DFT results

Crystal	System	Functional	Remark	Harmonic vibrational frequency (intensity-weighted average) [cm⁻¹]	Harmonic wavenumber after deuteration (H → D) [cm⁻¹]
α-cristobalite SiO2(101) with 4.9 single silanols per nm²	band of the rock of CH3 bonded to C (mixed with the twist of CH2 bonded to C and Zn; 2 modes per cell) at the reacting site after the step Hf-O-H* + ZnEt2 → Hf-O-ZnEt* + C2H6 (earlier: HfCl4 binds at O-H and loses Cl as HCl, then H2O replaces the grafted group's Cl with OH, releasing HCl (three times)), 1.6 nm² cell	r2SCAN+rVV10	such values missed their lab check in r2SCAN+rVV10; the product may have lower forms	948	696